Calculated properties

Task: estimate the r2SCAN+D4 result for Cs2SeI4 (I4/mmm) (remark: without LO-TO splitting).
Answer: highest phonon wavenumber at q = 0 (without LO–TO splitting) 138 cm^-1

Q: What does DFT-PBEsol give for half-Heusler TiPtGe (F-43m) (ε_biax = -1.5% in the (110) plane) (remark: without LO-TO splitting)?
A: The highest phonon wavenumber at q = 0 (without LO–TO splitting) is 259 cm^-1.